Computed values

[r2SCAN+rVV10] Zn₂TeCl₂ [I-4m2]: heat of formation = -0.98 eV per atom
[r2SCAN] Ru4AlSi3 [R3]: heat of formation = -0.66 eV per atom
[PBE] CsOs₄P₃ [P4/mmm]: heat of formation = -0.11 eV per atom
[r2SCAN] half-Heusler TiNiGe [F-43m]: heat of formation = -0.75 eV per atom
[r2SCAN] Ba₂RhPt [P-3m1]: heat of formation = -0.53 eV per atom
[r2SCAN+rVV10] SrOsO5 [Pbcm]: heat of formation = -1.72 eV per atom
[r2SCAN] HfGaSb [P4/nmm]: heat of formation = -0.38 eV per atom
[r2SCAN+rVV10] TiS₃ [P2₁/m]: heat of formation = -1.16 eV per atom